amorphous In-Zn-O with In:Zn = 2:1, O atom (bonded to 3 In and 1 Zn; 3.11 Å from the defect) at interstitial H (charge -1; as H on metal; nearest metals Zn at 1.6 Å, Zn at 2.4 Å, In at 2.7 Å, In at 3.3 Å and In at 3.4 Å) / HSE06 on r²SCAN geometries (remark: such values missed their lab check; a learned potential made the glass; usually not the lowest form at this charge) / quadrupole coupling C_Q of ¹⁷O 2.88 MHz
aminated monoclinic HfO2(001), with 3.8 bridging NH2 and 3.8 bridging OH per nm², then modified (NH2 replaced by Br: 0.9 per nm²), recoil ejection of Br from the surface, bromine at a depth of 0.19 Å from the slab's highest atom, attached through 1 Br–Hf bond, recoiling perpendicularly outward, 0 K, 1.06 nm² cell / r2SCAN meta-GGA (remark: on a coarse k-mesh that may miss the band edges) / calculated band gap of the slab (before the kick) 4.36 eV
GaP(110) slab, otherwise clean, reaction CH3* + H* → CH4(g) (recombinative desorption) at two top atoms that face each other across a trough (Ga-CH3 and P-H), lateral cell size 1.25 nm² / transition-state theory on r²SCAN+rVV10 (remark: this method missed its lab check on barriers) / log10 of the rate constant of crossing the barrier in s⁻¹ (400 °C) 3.1 / log10 of the rate constant of crossing the barrier in s⁻¹ (550 °C) 4.7 / log10 of the rate constant of crossing the barrier in s⁻¹ (700 °C) 5.8
fluorinated MgO(111) with 13.1 bridging F per nm² and 8.7 adsorbed HF per nm², A = 0.92 nm² per surface cell / HSE06//r²SCAN+rVV10 (remark: a rebuilt layer, which a real surface needn't reach) / highest occupied level of the slab's upper half (relative to vacuum) -7.53 eV / lowest unoccupied level of the slab's upper half (relative to vacuum) -1.19 eV
interstitial Au in OSG (SiCOH) (a quarter of bridging linkages CH2), charge state 0, ground-state site in each structural model, averaged over models / r2SCAN meta-GGA (remark: not checked against measurements; the glass is a bond-switching model) / solution energy (against bulk Au) 2.94 eV / solution energy (against a free Au atom) -0.49 eV
reaction AlH3(N(CH3)3)* → AlH3* + N(CH3)3* on Al/Ir-terminated IrAl(110) precovered with 2.9 CH2CHCH2 per nm², lateral cell area: 1.02 nm² / harmonic transition-state theory on rev-vdW-DF2 (remark: this method missed its lab check on clean surfaces' barriers; the barrier may be far too high, as the path may not begin at the reactant's lowest pose; only an estimate, as no saddle converged; may be too fast, as any rise to the separated fragments isn't counted) / log10 of the reaction probability per collision from the gas (300 °C, if the layer doesn't block it) 0.0
initially bare Si-Co-Si-trilayer-terminated CoSi2(111) after adsorption of 16.4 Br per nm², A = 1.10 nm² per surface cell / r²SCAN+rVV10 (remark: a rebuilt layer, which a real surface needn't reach; r2SCAN+rVV10's magnetism here may be an artefact) / mean Bader charge before the modification (surface Co bonded to 1 Br of the added atoms) -1.02 e / mean Bader charge after the modification (surface Co bonded to 1 Br of the added atoms) -0.42 e / mean length of the intact back bonds to Si before the modification (surface Co bonded to 1 Br of the added atoms) 2.296 Å / mean length of the intact back bonds to Si after the modification (surface Co bonded to 1 Br of the added atoms) 2.312 Å
iridium monosilicide (space group Pnma), Au diffusion via vacancies, Ir sublattice, paired with V_Ir, lattice parameters b < a < c / PBEsol on r²SCAN geometries (remark: not checked against measurements) / solute-vacancy binding energy (positive if they attract) 0.05 eV